Computed values

According to DFT (r2SCAN), cubic cesium hexafluorostannate in Fm-3m has an ε(0) of 5.8.

According to DFT (PBEsol), GaAlO3 in R32 (+1.5% biaxial strain in the (0001) plane, other dimensions held) has an ε(0) of 13.9.

According to DFT (PBE), rhombohedral ClCsO3 in R3m has an ε(0) of 6.4.

In experiments on unstrained LiF (Fm-3m), the static permittivity is 9 (298 K). At the DFT (PBEsol) level, LiF in Fm-3m (+0.8% uniaxial strain along [001]) shows an ε(0) of 9.4.

At the DFT (PBEsol) level, Sr2TiSnO6 in I4/m shows an ε(0) of 30.8.

According to DFT (PBEsol), GaAl3P2As2 in Pm (remark: doubtful) has an ε(0) of 11.8.

As measured, ZrO2 (monoclinic, P21/c) at ambient pressure has a static permittivity of 25. At the DFT (PBEsol) level, monoclinic zirconia (under 7.5 GPa) shows an ε(0) of 19.4.

At the DFT (PBEsol) level, trigonal LuO3Sc in P3m1 shows an ε(0) of 21.4.

In the lab, SiO2 (cristobalite, P41212) at ambient pressure shows a static permittivity of 3.81 (ceramic, microwave frequency). At the DFT (PBEsol) level, α-cristobalite silica in P41212 (under 12 GPa) shows an ε(0) of 5.2.

At the DFT (PBE) level, AlGaF6 in R-3 (+2.25% biaxial strain in the (0001) plane, other dimensions held) shows an ε(0) of 5.8.

According to DFT (r2SCAN), CdSbS2Br in C2/m (+3% uniaxial strain along [100]) has an ε(0) of 35.0.

At the PBE+D3(BJ) level, CdI2-type magnesium bromide shows an ε(0) of 6.2.

According to DFT-LDA, tetragonal BClHfN2 in I-4m2 has an ε(0) of 15.8.

At the DFT (PBE) level, cubic perovskite cesium cadmium fluoride in Pm-3m (sheared by +3.6% between the [001] and [110] axes) shows an ε(0) of 10.1.

At the DFT (PBE) level, rhombohedral KS2Y in R-3m (under biaxial strain of -3% in the (0001) plane) shows an ε(0) of 11.7.

When LaYO3 (Pnma) is measured, the static permittivity is 29 (film, La2O3 and Y2O3 combined 1:1). At the DFT (PBEsol) level, trigonal lanthanum yttrium oxide in P3m1 (under 10 GPa) shows an ε(0) of 17.8.

At the DFT (PBEsol) level, orthorhombic ORuS in Pmn21 shows an ε(0) of 18.8.

According to PBE+D3(BJ), Janus SSeSn in P3m1 (under 4 GPa) (remark: doubtful) has an ε(0) of 21.0.

According to DFT (PBEsol), Zn2SeS in P63mc has an ε(0) of 9.6.

According to DFT (PBE), orthorhombic CdMgO3Zn in Imm2 (remark: doubtful) has an ε(0) of 9.9.

According to DFT (PBE), tetragonal Al3As2P in I-4m2 (-1.5% [100] uniaxial strain) has an ε(0) of 11.1.

According to DFT (PBEsol), cubic cesium cadmium chloride has an ε(0) of 11.9.

When unstrained GaP (cubic, F-43m) is measured, the static permittivity is 11.1. According to DFT (r2SCAN), wurtzite gallium phosphide (under biaxial strain of -0.75% in the (0001) plane) has an ε(0) of 11.0.

At the DFT (PBEsol) level, trigonal AlGaP2 in P3m1 shows an ε(0) of 11.6.